Computed values

Crystal  Symmetry  Case  Functional  Remark  Result
CaNi2Sn2O7  I4/mmm, no. 139  -  PBEsol+SOC  not the ground state  average DOS within approximately ±0.4 eV of the Fermi level 0.160 states/eV per atom; maximum local spin moment 1.462 μB; largest orbital moment magnitude on any atom 0.149 μB
Sr2MgCd3In2Sn2  C2, no. 5  -  PET-OMAD-S (machine-learned potential)  -  formation energy from the elements -0.38 eV per atom
ZrTa3Al2  Fmm2  on the lattice of ZrTa3Ga2  DFT-HSE06  -  calculated band gap 0.00 eV
half-Heusler TiFeTe  -  -  DFT-r2SCAN  -  lattice parameter a 5.845 Å; mass per unit volume 7.693 g/cm3; mean nearest-neighbour distance 2.531 Å
In2TeSSe  Cc, no. 9  -  SevenNet-l3i5 (machine-learned potential)  -  G_H 7.27 GPa; E_Hill 18.60 GPa; ν_H 0.279; longitudinal acoustic velocity (polycrystalline average) 2.380 km/s; shear sound speed (polycrystalline) 1.317 km/s; Debye temperature (elastic) 131.0 K
Ti4PdAu  Cmmm, no. 65  -  HISS  -  calculated band gap 0.00 eV
LaCuSi2  R-3m, no. 166  -  vdW-DF3-opt1  -  average DOS within approximately ±0.2 eV of the Fermi level 0.296 states/eV per atom; mean Fermi speed 5.023 10⁵ m/s
ZnZr3  P-6m2, no. 187  -  DFT-HSE06  -  average DOS within approximately ±0.2 eV of the Fermi level 0.747 states/eV per atom; mean Fermi speed 3.544 10⁵ m/s; C11 110.3 GPa; C12 68.00 GPa; C13 64.29 GPa; C33 149.1 GPa
YZr3N4  Pm-3m, no. 221  -  DFT (LDA)  -  formation energy from the elements -2.15 eV per atom
ZrSi2C3  Imm2, no. 44  -  DFT-HSE06  -  formation energy from the elements -0.10 eV per atom
zinc oxide  R3m, no. 160  +4.5% [0001] uniaxial strain  DFT-r2SCAN  -  energy difference ΔE with respect to the unstrained lattice 12.37 meV per atom; σ_uniaxial (tensile > 0) 7.774 GPa
La2SSeH2  P-3m1, no. 164  -  DFT-PBEsol  -  volume 18.1 Å3/atom
CsKPdC2  P3m1  -  DSH  -  calculated minimum direct band gap 3.410 eV
HfTiP  P-62m  -  DFT-PBEsol  -  volume 15.6 Å3/atom
calcium metavanadate  C2/m, no. 12  +1% [001] uniaxial strain, lateral dimensions fixed  DFT-HSE06  -  calculated band gap 4.50 eV
SrAg2PbS4  I-42m, no. 121  -  DFT (LDA)  -  calculated band gap 0.00 eV